A sheet of Zr3TiS8 was studied in r2SCAN, where its electron affinity equals 5.60 eV.

An ultrathin sheet of Ge3Si3P4As2 (in-plane ε_xx = ε_yy = +1%) was studied in PBE, where its electron affinity equals 3.78 eV.

Within PBE, an ultrathin sheet of GeSb2S4 (remark: doubtful) is found to have an electron affinity of 5.00 eV.

Within HSE06, an ultrathin sheet of CdHgCl4 is found to have an electron affinity of 4.70 eV.

Within PBE, an ultrathin sheet of CdZn3O4 (remark: doubtful) is found to have an electron affinity of 4.24 eV.

An ultrathin sheet of SnGeS4 was studied in PBE, where its electron affinity equals 5.58 eV.

Within HSE06@PBE, a sheet of Y2Se3 (on the lattice of Bi2Se3) is found to have an electron affinity of 4.15 eV.

Within RPBE, a sheet of Bi3SbTe6 is found to have an electron affinity of 4.32 eV.